formula; symmetry; case; method; remark; Q_vac (equilibrium, from the most stable site) [eV]
W; Im-3m, #229; Si impurity; PBEsol on r²SCAN geometries; the same calculation in r2SCAN missed its lab check on differences between solutes; 4.98
Rh; Fm-3m, #225; Ru impurity; RPBE on r²SCAN geometries; the same calculation in r2SCAN missed its lab check on differences between solutes; 3.76